Computed values

1. hexacoordinate site on the (100) face of ScF₃, reaction Sc* + 3 F* + 3 CH4(g) → Sc vacancy + Sc(CH3)3(g) + 3 HF(g) at a top Sc atom (originally bonded to 6 F), A = 1.62 nm² per surface cell: ωB97M-V//r2SCAN+rVV10 (remark: r2SCAN+rVV10 missed its lab check on which materials etch; includes a rearrangement of the surface; the vacancy's form may be peculiar to r2SCAN+rVV10) total reaction energy per atom removed 12.52 eV
2. HfF₄ (amorphous), reaction Hf* + 4 F* + Si(CH3)3(OCH3)(g) → Hf vacancy + HfF3(OCH3)(g) + SiF(CH3)3(g) at a top Hf atom (originally bonded to 6 F), A = 1.39 nm² per surface cell: HSE06-D3(BJ)//r2SCAN+rVV10 (remark: r2SCAN+rVV10 missed its lab check on which materials etch; one site of one small amorphous model) total reaction energy per atom removed 2.53 eV
3. YF3(010), reaction Y* + 3 F* + 3 SiCl4(g) → Y vacancy + YCl3(g) + 3 SiFCl3(g) at a top Y atom (originally bonded to 8 F), 1.66 nm² cell: RPBE//r2SCAN+rVV10 (remark: r2SCAN+rVV10 missed its lab check on which materials etch) total reaction energy per atom removed 2.40 eV
4. chlorinated m-HfO₂(-111) with 9.2 Cl/nm², reaction Hf* + 4 Cl* + PMe3(g) → Hf vacancy + HfCl4(PMe3)(g) at a top Hf atom (originally bonded to 4 O and 3 Cl), A = 1.31 nm² per surface cell: HSE06-D3(BJ)//r2SCAN+rVV10 (remark: not checked against measurements; includes the strain of a crowded layer; may include a rearrangement of the surface) total reaction energy per atom removed 0.73 eV
5. bare α-Al2O3(0001), reaction Al* + 3 HCl(g) + 2 pyridine(g) → Al vacancy holding 3 H + AlCl3(py)2(g) (py = pyridine) at a top Al atom (originally bonded to 3 O), 1.37 nm² cell: rev-vdW-DF2//r2SCAN+rVV10 (remark: not checked against measurements) total reaction energy per atom removed -3.55 eV
6. bulk solid HfF₄ (C2/c), etch reaction HfF4(s) + 2 CH4(g) → HfF2(CH3)2(g) + 2 HF(g): rev-vdW-DF2//r2SCAN+rVV10 (remark: only r2SCAN+rVV10 has a lab check's verdict) total reaction energy per atom removed 6.55 eV
7. fluorinated β-Ga₂O₃(010) with 11.6 F/nm², reaction Ga* + 3 F* + 3 HCl(g) → Ga vacancy + GaCl3(g) + 3 HF(g) at a top Ga atom (originally bonded to 3 F and 2 O), A = 1.37 nm² per surface cell: rev-vdW-DF2//r2SCAN+rVV10 (remark: r2SCAN+rVV10 missed its lab check on which materials etch; the surface is metastable, as it has a lower form) total reaction energy per atom removed 2.87 eV
8. α-AlF3(01-12) at its fivefold site, reaction Al* + 3 F* + 3 HNMe2(g) → Al vacancy + Al(NMe2)3(g) + 3 HF(g) at a top Al atom (originally bonded to 5 F), 1.92 nm² cell: rev-vdW-DF2//r2SCAN+rVV10 (remark: r2SCAN+rVV10 missed its lab check on which materials etch) total reaction energy per atom removed 7.78 eV
9. bulk solid InF₃ (R-3c), etch reaction InF3(s) + 2 Hhfac(g) → InF(hfac)2(g) + 2 HF(g): RPBE//r2SCAN+rVV10 (remark: only r2SCAN+rVV10 has a lab check's verdict) total reaction energy per atom removed 1.27 eV
10. surface-fluorinated monoclinic ZrO₂(-111) (F coverage: 18.0 atoms/nm²), reaction Zr* + 4 F* + 2 CH3OH(g) → Zr vacancy + ZrF2(OCH3)2(g) + 2 HF(g) at a top Zr atom (originally bonded to already come out onto the surface, 6.4 Å from its site, and has 6 F), restructured surface, 1.33 nm² supercell: r2SCAN+rVV10 (remark: this method missed its lab check on which materials etch; the surface has many rebuilt forms, and lower ones may exist; the surface is metastable, as it has a lower form) total reaction energy per atom removed 3.36 eV
11. MgF₂ (110) surface, reaction Mg* + 2 F* + 2 Sn(acac)2(g) → Mg vacancy + Mg(acac)2(g) + 2 SnF(acac)(g) at a top Mg atom (originally bonded to 5 F), A = 1.58 nm² per surface cell: HSE06-D3(BJ)//r2SCAN+rVV10 (remark: r2SCAN+rVV10 missed its lab check on which materials etch) total reaction energy per atom removed 3.86 eV
12. bulk solid LaF₃ (P-3c1), etch reaction LaF3(s) + 3 CH3COOH(g) → La(CH3COO)3(g) + 3 HF(g): r2SCAN+rVV10 total reaction energy per atom removed 4.29 eV